{"compound": "CoNi3", "space_group": "P4/mmm", "method": "r2SCAN", "average volume per atom [A^3/atom]": 10.6}
{"compound": "Fe2Ni3", "space_group": "Fdd2", "method": "r2SCAN", "density of states at the Fermi level [per eV per atom]": 0.60}
{"compound": "Ca3MgGa2", "space_group": "P4/mmm", "method": "r2SCAN", "imaginary part of the interband dielectric function at 3 eV": 6.0, "imaginary part of the interband dielectric function at 5 eV": 4.1}
{"compound": "K2MoOCl5", "space_group": "Pnma", "method": "r2SCAN+U+rVV10", "principal EFG component Vzz at the K site [×10²¹ V/m²]": 0.77, "ηQ(K)": 0.48, "K quadrupolar coupling magnitude [MHz]": 1.12, "highest-frequency K NQR line [MHz]": 0.580, "principal EFG component Vzz at the Mo site [×10²¹ V/m²]": -1.15, "ηQ(Mo)": 0.83}
{"compound": "Ti2PdSn", "space_group": "P4/mmm", "method": "r2SCAN", "saturation magnetisation μ_0M_s [T]": 0.38, "spin polarization at the Fermi level [%]": 15}
{"compound": "Yb2Sn", "space_group": "P63/mmc", "method": "r2SCAN", "imaginary part of the interband dielectric function at 0.5 eV": 40, "imaginary part of the interband dielectric function at 0.75 eV": 36, "imaginary part of the interband dielectric function at 1 eV": 23, "imaginary part of the interband dielectric function at 1.25 eV": 19, "imaginary part of the interband dielectric function at 1.5 eV": 16, "imaginary part of the interband dielectric function at 2 eV": 19}
{"compound": "Ra3MnO5", "space_group": "I4/mcm", "method": "HSE06", "largest absolute integrated magnetization in any Mn atomic sphere [μB]": 2.37}
{"compound": "half-Heusler TaFeSb", "method": "r2SCAN", "electron effective mass [m0]": 0.38}